Calculations on SrCa2Ga2 (C2/m) with r2SCAN yield a volume of 32.1 Å³/atom.
Calculations on Y3CuTe2 (No. 12) with r2SCAN+rVV10 yield an electrons per atom (filled shells, Te 5p) of 4.5 and a band centre from the Fermi level (filled shells, Te 5p) of -3.93 eV.
Calculations on LaGa3Ge (Cmcm) with r2SCAN yield a unscreened plasma energy of free electrons of 5.61 eV, a least unscreened plasma energy over polarisations of 3.36 eV, a lowest plasmon of 13.53 eV, a plasmonic quality −ε1/ε2 at 633 nm of 0.08, a sunlight absorbed by an opaque piece of 33 % and a daylight through a 10 nm film of 14 %.
With r2SCAN+U, we obtain for V3Mo(PO4)6 (No. 1) a bulk modulus of 62 GPa.
Calculations on PmCuOS (No. 129) with r2SCAN shifted to the HSE06 gap (remark: 4f levels left out) yield an onset of direct absorption at 1 per μm of 2.90 eV, a calculated onset above band gap of 0.06 eV, an onset of direct absorption at 10 per μm of 3.73 eV, a direct absorption at 589 nm of 0.00 per μm and an efficiency of an ideal solar cell 0.5 μm thick by direct absorption of 5.4 %.
With r2SCAN+U, we obtain for K2LiNpBr6 (P21/c) an energy above hull of 30 meV/atom and a density of 4.10 g/cm³.
With r2SCAN, we obtain for Sr7Ru6O21 (No. 146) a mean Bader basin volume (Sr) of 15.6 Å³, a mean Bader basin volume (Ru) of 10.0 Å³ and a mean Bader basin volume (O) of 12.1 Å³.
Calculations on Y2AuAl6Si4 (R-3m) with r2SCAN yield a resistivity times mean free path along worst axis of 211 ×10⁻¹⁶ Ω m².